Computed values

SevenNet-l3i5 (machine-learned potential) predicts that rhombohedral La2PTe (R-3m, rhombohedral) (in the La2AsTe lattice) has a wavenumber of the lowest-lying optical phonon at the Brillouin zone centre (negative if imaginary) of 80.26 1/cm. PBEsol predicts that tetragonal Zr4AlGe (I422, tetragonal) (remark: without LO-TO splitting) has a highest-frequency Γ mode without LO–TO splitting of 326 1/cm. SCAN predicts that rhombohedral YCd (R-3m, rhombohedral) has a computed electronic band gap of 0.00 eV. r2SCAN gives M-type lutetium tantalate (C2/c, monoclinic) ((001) in-plane biaxial strain of -0.8%) an E_strain of 1.298 meV/atom and a ⟨σ∥⟩ (tension positive) of -2.218 GPa.